Calculated properties

amorphous form of In2O3, In atom (bonded to 5 O; to 6 O without the defect; 2.52 Å from the defect) at an O vacancy holding one H (charge +1; as H on metal; the missing O was bonded to 4 In; nearest metals In at 1.9 Å, In at 2.2 Å, In at 2.3 Å, In at 2.5 Å and In at 3.7 Å) by LAK on r2SCAN geometries (remark: such values missed their lab check, which had only other elements; a learned potential made the glass) => quadrupole coupling C_Q of ¹¹⁵In -278 MHz
gaseous IrH2Cl3 by PW6B95-D3(BJ)//ωB97X-D3(BJ) (remark: a species has a lower, rearranged form; strong spin-orbit coupling is left out) => energy of the triplet relative to the singlet 22.5 kJ/mol